Within HISS, Al5FeY3 (P-62m) (remark: not the ground state) is found to have a calculated band gap of 0.00 eV. Within mBJ, AuSi2 (Pbca) (+1.5% shear deformation between [100] and [001]) is found to have a calculated band gap of 0.00 eV. HfCo2Si2 (I4/mmm) (uniaxially strained by +1% along [110]) was studied in r2SCAN, where its calculated band gap equals 0.00 eV. Within PBEsol, Zr2N2O (I4/mmm) (+3% isotropic strain within the (100) plane) is found to have a calculated band gap of 1.78 eV. Sr2Ni3Sb4 (P-4m2) was studied in LDA, where its calculated band gap equals 0.00 eV. Within HISS, Sb2AsTe (C2/m) (+4.5% shear strain between [010] and [100]) is found to have a calculated band gap of 0.00 eV. Within r²SCANh, Mg4Nb2O9 (P63/m) is found to have a calculated band gap of 5.44 eV. Within r2SCAN, CuPbS3 (P21/m) is found to have a calculated band gap of 0.00 eV. Ga3BN3P (Cm) (at the lattice parameters of Al3BN3P) was studied in HSE06, where its calculated band gap equals 0.69 eV. NaBCl4 (Cmcm) was studied in HSE06@PBE, where its calculated band gap equals 6.96 eV. AlB4N3P2 (R3m) was studied in HSE06, where its calculated band gap equals 1.26 eV. Sn2ZrS4Se2 (Cm) was studied in CAM-B3LYP, where its calculated band gap equals 3.81 eV. BaNiF6 (R-3m) was studied in DD-r²SCANH, where its calculated band gap equals 5.86 eV. Ga6AsSb5 (C222) was studied in r²SCAN-L, where its calculated band gap equals 0.23 eV. ZrCu2Cs2Te4 (C222) (-2.25% isotropic strain within the (001) plane) was studied in HSE06, where its calculated band gap equals 1.92 eV. InAlRh2 (P-3m1) was studied in LDA, where its calculated band gap equals 0.00 eV. Pd10MoV (C2/m) was studied in PBEsol+DMFT, where its calculated band gap equals 0.00 eV. Within r2SCAN, MgZnMo2O8 (P2) is found to have a calculated band gap of 2.72 eV. Within SG4, RbHgNO3Cl2 (P63/mmc) (on the lattice of CsHgNO3Cl2) (remark: doubtful: it relaxed to a cell whose proportions differ from the given one's by over 8%) is found to have a calculated band gap of 2.74 eV. Within evGW0@r²SCAN, C10H10Br4N2Pt (C2/m) (at the lattice parameters of C10H10Cl4N2Pt) is found to have a calculated band gap of 2.73 eV. BaAlInPo4 (P4222) was studied in HSE06, where its calculated band gap equals 1.20 eV. Within HSE06, SrSnV2O8 (P-3m1) (remark: doubtful: the cell's symmetry or starting geometry may have kept it from a lower structure) is found to have a calculated band gap of 4.79 eV. BiCuBaS3 (P2_1/m) (uniaxially strained by +0.75% along [010]) was studied in GW (G0W0 from r²SCAN), where its calculated band gap equals 1.44 eV. In2PdF5 (P4/mmm) (-1% isotropic strain within the (001) plane) was studied in LDA, where its calculated band gap equals 0.00 eV.